We ran optB88-vdW//rev-vdW-DF2 on the reaction Ru(EtCp)(dmpd)* → Ru(dmpd)* + (EtCp)* on Ru(10-15) precovered with 1.2 (EtCp) per nm² (1.69 nm² cell, dmpd: 2,4-dimethylpentadienyl) (remark: the same calculation in rev-vdW-DF2 missed its lab check on clean surfaces' barriers; the barrier may be far too high, as the path may not begin at the reactant's lowest pose; the saddle is mainly another motion than the bond's breaking; the clean surface's value is doubtful; it binds differently on the clean surface) and found that its transition-state destabilisation relative to the clean surface, both energies referenced to the gas (positive = less stable) is 1.54 eV.

When the reaction Rh(cod)(Cp)* → Rh(Cp)* + cod* on Rh(211) precovered with 7.9 O per nm² (1.78 nm² cell, cod: 1,5-cyclooctadiene) is calculated with RPBE//rev-vdW-DF2 (remark: DFT didn't follow the whole path; the clean surface's value is doubtful; it binds differently on the clean surface; the top lies below the separated reactants or products), the transition-state destabilisation relative to the clean surface, both energies referenced to the gas (positive = less stable) is 1.15 eV.

When the reaction MoO2(acac)2* + O* → MoO2(CH3C(O)CC(CH3)O)(acac)* + OH* on Mo(110) precovered with 9.1 O per nm² (1.75 nm² cell, acac: acetylacetonate) is calculated with r2SCAN+rVV10//rev-vdW-DF2 (remark: the same calculation in rev-vdW-DF2 missed its lab check on clean surfaces' barriers; the clean surface's cell may differ in width), the transition-state destabilisation relative to the clean surface, both energies referenced to the gas (positive = less stable) is 1.91 eV.